Computed values

[GGA-PBEsol] HfCoPt₂ (I4/mmm), (100) surface plane, 5.8 Å thick film: average nearest-neighbor distance = 2.714 Å, film thickness (nucleus to nucleus) = 3.848 Å, shortest interatomic distance d_min = 2.706 Å